formula	space group	case	theory	remark	anisotropic component (A∥ − A_iso)/2 of the ⁹¹Zr hyperfine tensor [MHz]
baddeleyite (ZrO2)	-	S_O center, charge +1, spin 1/2, on the O site with 3 Zr at a mean 2.09 Å, about C1 symmetry, nucleus: Zr with 6 O at 2.06 to 2.27 Å and 1 S at 2.45 Å, 2.45 Å from the atom with the most spin	PBEsol on HSE06 geometries	this charge is never the stable one; the isotropic part lacks core polarization	-3.34
ordered Hf0.5Zr0.5O2	Pc	(La_Zr–La_Zr) defect complex, polar orthorhombic phase, Hf and Zr in alternate (001) planes, charge -1, spin 1/2, about C1 symmetry, nucleus: Zr with 7 O at 2.02 to 2.28 Å, 2.12 Å from the atom with the most spin	r2SCAN on HSE06 geometries	this charge is never the stable one; the isotropic part lacks core polarization; in a test radical the isotropic part was over 25% off the all-electron value	-0.71